zinc-blende aluminum phosphide [F4̄3m], vanadium incorporated on the Al sublattice; DD-RSH-CAM (remark: this method missed its lab check); highest stable charge state: 0.00 e; minimum stable charge state: -1 e
Y_Mo with an adjacent Se vacancy in freestanding single-layer 2H-MoSe₂; dielectric-dependent range-separated hybrid r2SCAN; most positive stable charge state: 1 e; lowest stable charge state: -2 e
S3 Se1 Zn4 [P4̄3m], C_Se, an ordered alloy; DD-RSH-CAM (remark: a further charge may be stable; a charge may not be stable); highest stable charge state: 4 e
rhombohedral Bi2Te3 [R-3m], Si on Te's site, on the 6c site with 3 Bi + 2 Te neighbours at a mean 3.36 Å; DD-RSH-CAM (remark: a further charge may be stable; a charge may not be stable; this method missed its lab check); highest stable charge state: 4 e